First-principles data

DFT-HSE06 gives Sr₅CaSi₂O₁₀ in P4cc a net magnetic moment of 0.00 μB/atom.
DFT-r2SCAN predicts that Pb₁₇PtZr₆Ti₁₂O₅₄ in Pm has a net magnetic moment of 0.00 μB/atom.
DFT-r2SCAN gives In₆RuSi₂O₈ in Fm-3m a net magnetic moment of 0.00 μB/atom.
r2SCAN+rVV10 predicts that Cs₂PdSe₂ in P2₁/m has a net magnetic moment of 0.00 μB/atom.
DFT-r2SCAN gives PtIn in C2/m a net magnetic moment of 0.00 μB/atom.
r2SCANh gives Mg₂₃HgN₁₆ in P1 a net magnetic moment of 0.00 μB/atom.
DFT-r2SCAN gives Mo₂B in P6₃/mmc a net magnetic moment of 0.00 μB/atom.
DFT-r2SCAN gives Sc₂Zr₃Si₃ in P6₃/mcm a net magnetic moment of 0.00 μB/atom.
r2SCAN+U predicts that Lu₃TiO₆ in Ia-3 (remark: the magnetic order is undecided) has a net magnetic moment of 0.10 μB/atom.
DFT-r2SCAN gives Nb₃Cu₂Bi₂ in I4/mmm a net magnetic moment of 0.00 μB/atom.
DFT-HSE06 gives La₅LuYSc₃Al₅SiO₂₃N in C2 a net magnetic moment of 0.00 μB/atom.
DFT-r2SCAN predicts that Li₂₄Hf₁₂AsN₂₃ in R3 has a net magnetic moment of 0.00 μB/atom.
DFT-r2SCAN gives Cu2MgSiTeSe3 in Cm a net magnetic moment of 0.00 μB/atom.
DFT-r2SCAN gives MgCrVO4 in Imma a net magnetic moment of 0.14 μB/atom.
DFT-PBEsol predicts that Ti3CrC4 in P63/mmc has a net magnetic moment of 0.00 μB/atom.
DFT-r2SCAN gives Ba8Pd8O23 in P-1 (remark: the magnetic order is undecided) a net magnetic moment of 0.00 μB/atom.
DFT-r2SCAN predicts that MgHg2CdGe2Si2P8 in P1 has a net magnetic moment of 0.00 μB/atom.
DFT-r2SCAN predicts that Mg4Cu3Si2 in P312 has a net magnetic moment of 0.00 μB/atom.
DFT-HSE06 predicts that Cd3SiO4F2 in Pnma has a net magnetic moment of 0.00 μB/atom.
DFT-r2SCAN predicts that Mg₃Hg(SO₄)₄ in P-4m2 has a net magnetic moment of 0.00 μB/atom.
DFT-r2SCAN gives Ba2ScIrO3 in Cmcm a net magnetic moment of 0.00 μB/atom.
DFT-r2SCAN predicts that Hg₃Ga₂S₆ in C2 has a net magnetic moment of 0.00 μB/atom.
DFT-r2SCAN predicts that Li₃LaN₂ in I-42d has a net magnetic moment of 0.00 μB/atom.
HSEsol gives Zn₂₃Be₈SnTe₃₂ in P-42m a net magnetic moment of 0.00 μB/atom.
r2SCAN+rVV10 gives Ba₃SrAg₈Si₄S₁₆ in P222 a net magnetic moment of 0.00 μB/atom.
r2SCAN+U predicts that K2FeAlO4 in C2221 has a net magnetic moment of 0.00 μB/atom.
DFT-HSE06 predicts that MgNiSiO4 in Imma has a net magnetic moment of 0.00 μB/atom.
DFT-r2SCAN gives Ti₂InN in R-3m a net magnetic moment of 0.00 μB/atom.
r2SCAN+rVV10 predicts that Sr₂Ca₂Be₃(SO₄)F₁₂ in P1 has a net magnetic moment of 0.00 μB/atom.
r2SCAN+rVV10 predicts that Mn₃PdO₈·4H₂O in P-1 has a net magnetic moment of 0.00 μB/atom.
r2SCAN+rVV10 predicts that Na2Al2SnAs4 in P-421m has a net magnetic moment of 0.00 μB/atom.
r2SCAN+rVV10 predicts that Ni₂AlSe₄ in R-3m has a net magnetic moment of 0.00 μB/atom.